1. uncovered (0001) face of cobalt, surface Co atom (bonded to H and 9 Co, and to N of the adsorbate; 0.2 Å above the adsorbate-free surface's top heavy atom) beside the adsorbed product of the step NMe2* → MeN=CH2* + H* (earlier: NMe2 is adsorbed alone), adsorbate coverage of 1.19 per nm²: RPBE ΔSCF on r²SCAN+rVV10 geometries (remark: its lab check passed, but had no case like this; its calibration, in a metal, may not carry over; the product may have lower forms; about the mean of a spin-split line) Co 2p3/2 core-level binding energy (CLBE, Fermi-level reference, aligned to one measured peak) 778.23 eV